DFT results

According to HSE06, ZnRuCa$_2$O$_6$ in I4/m has a largest local spin magnetic moment μ$_{spin}$ of 1.201 Bohr magnetons.